{"formula": "TiAl3-type HfGa₃", "xc": "r2SCAN + spin-orbit coupling + Boltzmann transport", "remark": "the same calculation in r2SCAN missed its lab check", "electrical resistivity due to phonon scattering at 673 K, current along a [μΩ·cm]": 26.4, "c-axis phonon-limited resistivity at 673 K [μΩ·cm]": 29.4, "direction-averaged phonon-limited resistivity at 673 K [μΩ·cm]": 27.3}